Simulation summary

Formula, Space group, Case, Functional, Remark, Result
calcium magnesium silicide, -, "slab cut parallel to the (112̄0) plane, about 9 Å thick (on the ordered crystal's own axes), with Ag for the outermost Mg", DFT (PBE), -, density of states within about 0.2 eV of the Fermi level 0.419 states/eV per atom
HfNbC₂, -, "slab cut parallel to the (112̄0) plane, about 8 Å thick ({110} on the underlying cubic axes), with W for the outermost Nb", DFT (PBE), -, density of states within about 0.2 eV of the Fermi level 0.347 states/eV per atom
IrCuAl₂, Cmme, "(110) facet, 4.3 Å film", rev-vdW-DF2, doubtful: it includes the strain energy of another functional's geometry, surface energy 1.80 J/m²
TaWMoS₆, Cm, "freestanding sheet, 2 layers", r²SCAN+rVV10, -, cleavage energy 0.41 J/m²
NbMo, Cmmm, "(100) surface, 12.9 Å film", DFT-LDA, doubtful: it includes the strain energy of another functional's geometry, surface energy 3.66 J/m²
ordered W₀.₇₅Mo₀.₂₅N, P3m1, "neutral vacant W site (site 3 of 3), 32-atom cell, from the pure elements", PET-OMAD-S (machine-learned potential), -, defect formation energy 2.13 eV
beta-carborundum, -, "(110) facet, 7.7 Å film, hydrogen-capped", DFT (PBE), -, ionization potential 5.12 eV
wollastonite (monocalcium silicate), P1̄, "neutral vacant O site (site 4 of 9), 30-atom cell", PBEsol+D3(BJ), -, computed widest gap near the Fermi level 3.325 eV; computed gap between filled and empty levels 3.325 eV